Formula  Symmetry  Theory  Elastic constant (C44) [GPa]  Elastic constant (C55) [GPa]  Elastic constant (C66) [GPa]  Elastic constant (C15) [GPa]  Elastic constant (C25) [GPa]  Elastic constant (C35) [GPa]
Sc2CoGe2  C2/m  r2SCAN  60.9  67.5  76.5  3.9  5.5  8.2